Simulation summary

As measured, BAs (F-43m) has a shear modulus of 128 GPa (zincblende, single crystal, averaged) and a Young's modulus of 388 GPa (cubic, single crystal). cubic BAs was studied in DFT-r2SCAN, where its elastic shear modulus equals 137 GPa and its Young's modulus E equals 310 GPa. Ba2BeBiN in P21/m (no spin) was studied in r²SCAN+rVV10, where its elastic shear modulus equals 7.6 GPa and its Young's modulus E equals 20.5 GPa. the lanthanum gadolinium nitride La2GdN3 in #164 was studied in DFT-r2SCAN, where its elastic shear modulus equals 82 GPa and its Young's modulus E equals 205 GPa. VMoC2 in P63/mmc was studied in DFT-PBE, where its elastic shear modulus equals 183 GPa and its Young's modulus E equals 460 GPa. As measured, W (Im-3m) has a shear modulus of 150 GPa (approximate). As measured, W (bcc, Im-3m) has a Young's modulus of 410 GPa (293 K). beta-W was studied in DFT-PBE, where its elastic shear modulus equals 137 GPa and its Young's modulus E equals 356 GPa. Within DFT-r2SCAN, Re3BC in #186 is found to have an elastic shear modulus of 259 GPa and a Young's modulus E of 640 GPa. Within DFT-r2SCAN, CsBSe3 in #14 is found to have an elastic shear modulus of 8 GPa and a Young's modulus E of 20 GPa. the manganese aluminum silicide MnAlSi in #43 (non-spin-polarized) was studied in DFT-r2SCAN, where its elastic shear modulus equals 130 GPa and its Young's modulus E equals 318 GPa. Within DFT-r2SCAN, PdZn in P213 (no spin) is found to have an elastic shear modulus of 22 GPa and a Young's modulus E of 64 GPa. Within DFT-r2SCAN, ordered Hf1.5Ti0.5NiSi2 in #8 is found to have an elastic shear modulus of 91 GPa and a Young's modulus E of 232 GPa. the scandium niobium oxide ScNbO4 in #12 was studied in DFT-r2SCAN, where its elastic shear modulus equals 54 GPa and its Young's modulus E equals 147 GPa. Within r²SCAN+rVV10, Cs2CuBr2Cl2 in #139 is found to have an elastic shear modulus of 6 GPa and a Young's modulus E of 15 GPa. the manganese hafnium fluoride MnHfF6 in #148 was studied in DFT-r2SCAN, where its elastic shear modulus equals 16.7 GPa and its Young's modulus E equals 30 GPa. Within DFT-r2SCAN, HgCdSe2 in P-4m2 is found to have an elastic shear modulus of 14 GPa and a Young's modulus E of 39 GPa. the sodium manganese oxide NaMn3O6 in #63 was studied in r²SCAN+rVV10, where its elastic shear modulus equals 40 GPa and its Young's modulus E equals 101 GPa. Mn5O8(OH)2 in Cm was studied in r²SCAN+U, where its elastic shear modulus equals 101 GPa and its Young's modulus E equals 252 GPa.